Computed values

HISS run on O vacancy with 2 N in place of 2 O beside it near the interface of amorphous Al2O3 on monolayer MoS2, 1.5 Å deep in a-Al2O3, measured from interface 1 (remark: one site in one model; shallow levels aren't counted; includes a wider rearrangement of the stack; a more oxidized form may be more stable; its depth differs with its charge) finished: stable charge state with the Fermi level at the VBM of monolayer MoS2 = 3 e, lowest-energy charge state when the Fermi level is at the conduction band edge of the MoS2 monolayer = 0.00 e